Within ωB97X-D3(BJ), gaseous Co(SiCl3)(CO)3⁺ (doublet, cation of: tricarbonyl(trichlorosilyl)cobalt) is found to have a spin population of each coordinated CO from Hirshfeld analysis of 0.01.

Within ωB97X-D3(BJ), gaseous W(C6H6)(CO)3⁻ (doublet, anion of: (benzene)tricarbonyltungsten) is found to have a spin population of each coordinated CO from Hirshfeld analysis of 0.03.